Computed values

single Ru adatom on a single pseudomorphic layer of Pd on Cu(100) by DFT-PBEsol (remark: not checked against measurements; the adatom is metastable, as it's lower once it enters or rearranges the surface; the adatom is partly embedded, or the surface buckles under it; probably depends on the cell's size; the added element's arrangement is assumed) → exchange-mechanism migration barrier of the adatom at the surface 0.464 eV